Calculated properties

When CaBiSiS4 (P4/nnc) is calculated with r2SCAN, of the electrons alone, at long wavelengths, the birefringence is 0.281 and the optical index n is 2.294.
When Ti3ON (R-3) (compare: mixture) is calculated with GGA-PBEsol, the volume calculated with the PBEsol functional is 10.90 Å³/atom and the E_f (PBEsol) is -1.935 eV/atom.